Simulation summary

| compound | space group | theory | orientationally averaged effective hole mass (harmonic average) [m_0] | maximum zone-centre phonon frequency ω<sub>max</sub> of the modelled cell [1/cm] |
|---|---|---|---|---|
| Cs<sub>2</sub>PbBr<sub>2</sub>ClI | #107 | r²SCAN | 0.347 | 173.7 |